First-principles data

When La2Zn7Ge in P-4m2 is calculated with DFT (r2SCAN), the DOS(E_F) is 0.41 per eV per atom.